PBEsol+D3(BJ) gives ordered AlAs0.5Sb0.5 (No. 160) ((11-20) in-plane biaxial strain of -2%) a theoretical energy band gap of 0.47 eV. DFT (r2SCAN) predicts that eta2-AlCu (C2/m) (+2.4% biaxial strain in the (100) plane) has a theoretical energy band gap of 0.00 eV. In experiments on unstrained AlCu (C2/m), the band gap is 0 eV (metallic, no gap).